Computed values

ordered CoAl1.5Ga0.5 [Pn-3m] by WC (remark: doubtful: it includes the strain energy of another functional's geometry) → ΔE_f -0.27 eV/atom
CaRh2B2 [Fddd], (010) surface, 9.2 Å film by PBEsol → surface formation energy 1.95 J m-2
Ga1 Pt8 [I4/mmm] by r2SCAN → ΔE_f -0.20 eV/atom
ordered TaSe0.75S1.25 [Cm] by HSE06+D3(BJ) → cell volume per atom 19.4 A^3/atom
Cu8 Pd1, (100) surface slab, roughly 12 Å in thickness, a {110} face of the cubic parent, outermost copper substituted with zinc by WC → work function Φ 3.63 eV
Co5 Ni1(10-10) slab [P-62m], film thickness 11.1 Å by HSE06 (remark: doubtful: the run may have ended in a false, metastable or unconverged electronic or spin state) → work function Φ 4.23 eV
D022 tantalum trialuminide, Ni incorporated on the Ta sublattice (Ni_Ta), 1 in every 9 substituted by PBEsol → substitution energy 0.92 eV
orthorhombic barium disilicide, Au incorporated on the Si sublattice (Au_Si) (site 1 of 3), 1 in every 32 substituted by PBEsol → calculated HOMO-LUMO gap 0.000 eV